Calculated properties

[GGA-PBEsol] TaNb2V3N6 [No. 6]: shortest distance from Nb to its first shell of neighbours = 2.104 Å, longest distance from Nb to its first shell of neighbours = 2.224 Å
[GGA-PBEsol] TaNbO5 [No. 11]: shortest distance from Nb to its first shell of neighbours = 1.793 Å, longest distance from Nb to its first shell of neighbours = 2.191 Å
[r²SCAN] Nb8As3P5 [No. 8]: shortest distance from Nb to its first shell of neighbours = 2.530 Å, longest distance from Nb to its first shell of neighbours = 2.636 Å
[GGA-PBEsol] Nb2W5 [No. 12]: shortest distance from Nb to its first shell of neighbours = 2.753 Å, longest distance from Nb to its first shell of neighbours = 2.776 Å